PBE+D4 run on Bi2Te3, freestanding sheet finished: E_vac − E_VBM = 5.37 eV
DFT-PBEsol run on PbMnCl2I2, freestanding sheet, +2.4% biaxial strain in its plane finished: E_vac − E_VBM = 5.94 eV